| compound | symmetry | case | theory | remark | result |
|---|---|---|---|---|---|
| CuNbBr3Cl3 | R3 | - | r²SCAN+D4 | - | density 3.92 g/cm³ |
| trigonal Li3H2 | P-3m1 | - | r²SCAN+rVV10 | - | formation energy -0.3 eV/atom |
| tetragonal Zr3Zn | P4/mmm | - | isotropic Eliashberg theory in PBEsol | - | superconducting temperature by isotropic Eliashberg theory 4.5 K |
| Na3YCl6 | R-3 | - | r²SCAN | - | electronic permittivity 2.56 |
| trigonal Li5NiCuSi2 | P3m1 | - | r²SCAN | - | formation energy -0.3 eV/atom |
| orthorhombic caustic soda | Cmc2_1 | - | PBEsol | - | least principal strain coefficient in a field along the polar axis -13.7 pC/N; largest coupling of a shear thickness vibration 6.9 %; largest transverse coefficient e31,f of a clamped film 0.75 C/m²; largest harvesting figure e31,f²/ε 4.9 GPa |
| orthorhombic MgBCH | Pca2_1 | - | r²SCAN | - | density 2.09 g/cm³; energy above competing phases 20 meV/atom; cohesive energy 4.68 eV/atom |
| orthorhombic titanium(IV) oxychloride | Imm2 | - | r²SCAN+rVV10 | - | volume 19 Å³/atom |
| triclinic ordered PdI0.5Cl1.5 | P1 | temperature: 300, bands: hse06, carriers: holes, doping: 19 | AMSET (r²SCAN's bands fitted to HSE06's, with spin-orbit coupling) | - | rate at which polar phonons scatter holes in the pure crystal at 300 K 23.9 per ps; Seebeck coefficient with 10¹⁹ holes per cm³ at 300 K by AMSET 367 μV/K |
| ThCr2Si2-type YIr2Si2 | - | - | r²SCAN+rVV10, for the best-conducting or the mean polarisation | above a zero of ε1 at 2.70 eV that is too damped to count | energy of the lowest plasmon for the best-conducting or the mean polarisation 18.27 eV |
| orthorhombic Li6TiSi2O9 | Cmc2_1 | - | r²SCAN | - | net magnetic moment 0.0 μB/atom |
| tetragonal PtSe | P4_2/mmc | - | r²SCAN, of the electrons alone, at long wavelengths | - | refractive index 3.770; birefringence 0.916 |